DFT results

r2SCAN gives an O atom (bonded to 3 Ga; 2.81 Å from the defect) at interstitial H (charge -1; as H on metal; nearest metals Ga at 1.6 Å, Zn at 1.8 Å, Ga at 2.9 Å, In at 3.0 Å and Ga at 3.2 Å) in amorphous InGaZnO4 (remark: such values missed their lab check; a learned potential made the glass; usually not the lowest form at this charge) an electric quadrupole coupling constant C_Q of the O-17 nucleus of 4.33 MHz and a quadrupole asymmetry parameter η of 0.54.